{"compound": "Au adatom on single-layer 1T-HfS₂", "method": "transition-state theory on r2SCAN+rVV10", "remark": "this method missed its lab check on barriers; may depend on the cell and k-mesh", "jump rate per path along the easiest diffusion direction at 25 °C [s⁻¹]": 9.3e+09, "jump rate per path along the easiest diffusion direction at 100 °C [s⁻¹]": 3e+10, "jump rate per path along the easiest diffusion direction at 250 °C [s⁻¹]": 1.2e+11}
{"compound": "a single O adatom on bare wurtzite ZnO(10-10)", "method": "transition-state theory on rev-vdW-DF2 with r2SCAN+rVV10's prefactor", "remark": "the same calculation in r2SCAN+rVV10 missed its lab check on barriers; the search for paths was incomplete; assumes that the spin changes freely along the path; the prefactor is assumed, and may be tenfold off", "jump rate per path along the easiest diffusion direction at 25 °C [s⁻¹]": 14, "jump rate per path along the easiest diffusion direction at 100 °C [s⁻¹]": 4400, "jump rate per path along the easiest diffusion direction at 250 °C [s⁻¹]": 3.3e+06, "jump rate per path along the easiest diffusion direction at 400 °C [s⁻¹]": 1.3e+08}